First-principles data

rhombohedral lanthanum aluminate (R-3c, No. 167), Mn on the Al site, ground-state configuration in each charge state by HSE (remark: rough, as the host's stress is far from linear; not checked against measurements) -> pressure coefficient of the transition level's height above the valence band (+1/0) 33 meV/GPa, pressure coefficient of the transition level's depth below the conduction band (+1/0) -42 meV/GPa
α-quartz silica, Ga on the Si site adjacent to Mg on the Si site, ground-state configuration in each charge state by r²SCAN (remark: the pair may not be bound; depends on the cell's size; its two charges lie on unlike sites or axes; not checked against measurements) -> pressure coefficient of the transition level's height above the valence band (-1/-2) -27 meV/GPa, pressure coefficient of the transition level's depth below the conduction band (-1/-2) 120 meV/GPa